Calculated properties

MnLiAs (P4/nmm), neutral arsenic on the manganese site (AsMn), 24-atom supercell, referenced to the pure elements | DFT (LDA) (remark: doubtful: it includes the strain energy of another functional's geometry) | formation enthalpy 1.24 eV
CrMn2Co (P4/mmm), neutral Cr-on-Co antisite, 32-atom cell | PBEsol+DMFT | largest long-lived d-shell local moment in the paramagnetic state 2.912 μ_B | max. d-shell μ_inst 3.268 μ_B
Sn2Pt3 (Pnma) | DFT (PBEsol) (remark: without LO-TO splitting) | highest Γ-point phonon frequency 224 cm⁻¹
BiMnCsCl6 (P312), neutral missing chlorine atom (VCl), 27 atoms per supercell | DFT (PBEsol) | total spin moment per cell 14 μ_B | maximum local spin moment 4.435 μ_B
NbPd5Ag2 (I4/mmm), Au substituting for Pd (next to 4 Ag, 2 Nb and 6 Pd), 1 in 20 | vdW-DF3-opt2 | mean density of states in a window of roughly ±0.4 eV centred on E_F 0.500 states/eV per atom
Al7As5Sb2 (Cm), neutral missing arsenic atom (VAs) (site 3 of 3), 28-atom supercell, referenced to the pure elements | PET-OMat-S (machine-learned potential) | formation enthalpy 3.42 eV
BiSb5Se2Te7 (P3m1), S substituting for Se (3-fold site), 1 in 6 | HISS | theoretical maximum bandgap in the neighbourhood of the Fermi energy 0.595 eV | theoretical highest occupied to lowest unoccupied eigenvalue gap 0.595 eV
chalcostibite CuSbS2 (Pnma) | revM11 | theoretical maximum bandgap in the neighbourhood of the Fermi energy 6.406 eV | theoretical highest occupied to lowest unoccupied eigenvalue gap 6.406 eV [observed: band gap = 1.5 eV (approximate)]